DFT results

DD-r2SCAN predicts that Al on Zr's site next to a vacancy of O in monoclinic ZrO2 (space group P21/c) (in its lowest form at each charge) (remark: a doubtful electronic state; not checked against measurements) has a relaxation volume in charge state 0 of -2.4 Å³.
r²SCAN gives a silicon substitutional on boron in cubic boron arsenide (space group F-43m) (most stable geometry for each charge state) (remark: not checked against measurements) a trace of the relaxation volume tensor for q = +1, E_F at the VBM of 14.2 Å³, a relaxation volume for q = +1, E_F at the CBM of 13.1 Å³, a strain derivative of the defect formation energy, dE_f/dε, for biaxial tension in the (001) plane, q = +1, E_F at the VBM of -192 meV/% and a ∂E_form/∂ε for [110] uniaxial loading with free lateral relaxation, tensile strain positive, charge +1, Fermi energy at the VBM of -94 meV/%.